DFT results

Ca2TaWO6 (P21/c); HSE; high-frequency dielectric constant: 5.56; refractive index n: 2.36; birefringence δ: 0.117; reflectance in the transparent region below the gap: 0.163; electronic part of the polarisability (α$_{el}$): 17.7 Å³ per formula unit
cubic samaria; r²SCAN; high-frequency dielectric constant: 3.92; phonon contribution to the static permittivity: 9.92; refractive index n: 1.98; birefringence δ: 0.000; reflectance in the transparent region below the gap: 0.108; electronic part of the polarisability (α$_{el}$): 9.62 Å³ per formula unit